BiU (No. 166) / r²SCAN+rVV10 / normalized first moment of the occupied Bi 6p projected density of states about EF -2.42 eV
InY6P2S3 (No. 12) / r2SCAN / normalized first moment of the occupied P 3p projected density of states about EF -3.22 eV / occupation n_3p per S atom 4.7 / normalized first moment of the occupied S 3p projected density of states about EF -5.00 eV
AlMnTe4 (No. 10) / r²SCAN+rVV10 / normalized first moment of the occupied Te 5p projected density of states about EF -2.55 eV
La6As5 (No. 12) / r²SCAN+rVV10 / normalized first moment of the occupied As 4p projected density of states about EF -2.43 eV
Ni4La3As4 (No. 71) / r2SCAN / normalized first moment of the occupied As 4s projected density of states about EF -11.53 eV / occupation n_4p per As atom 3.7 / normalized first moment of the occupied As 4p projected density of states about EF -3.82 eV
CsCuAm2S4 (Cmcm) / r²SCAN+rVV10 / normalized first moment of the occupied Am 5f projected density of states about EF -0.70 eV / occupation n_3p per S atom 4.6 / normalized first moment of the occupied S 3p projected density of states about EF -3.02 eV
PtLa8P3Te4 (No. 166) / r²SCAN+rVV10 / normalized first moment of the occupied P 3p projected density of states about EF -2.55 eV / occupation n_5s per Te atom 1.6 / normalized first moment of the occupied Te 5s projected density of states about EF -11.75 eV / occupation n_5p per Te atom 4.4 / normalized first moment of the occupied Te 5p projected density of states about EF -3.44 eV
BiSnZr (No. 129) / r²SCAN+rVV10 / normalized first moment of the occupied Bi 6s projected density of states about EF -10.70 eV / occupation n_6p per Bi atom 3.4 / normalized first moment of the occupied Bi 6p projected density of states about EF -2.38 eV
La3GeC (No. 26) / r2SCAN / normalized first moment of the occupied Ge 4p projected density of states about EF -1.73 eV / occupation n_2p per C atom 3.1 / normalized first moment of the occupied C 2p projected density of states about EF -1.86 eV
BaTeSe3 (No. 14) / r²SCAN+rVV10 / normalized first moment of the occupied Se 4p projected density of states about EF -2.68 eV
La6Sb2As3Te (No. 12) / r²SCAN+rVV10 / normalized first moment of the occupied Te 5s projected density of states about EF -11.78 eV / occupation n_5p per Te atom 4.4 / normalized first moment of the occupied Te 5p projected density of states about EF -3.51 eV
Sr2InBi4 (P-4m2) / r²SCAN+rVV10 / normalized first moment of the occupied Bi 6p projected density of states about EF -1.80 eV